{"compound": "CsRbGeBrCl3", "space_group": "Imm2", "method": "HSE06", "remark": "doubtful: the cell and its end members may not have kept one structure", "mixing energy relative to CsRbGeBr₄ and CsRbGeCl₄ in the I4mm structure [meV/atom]": 12.13}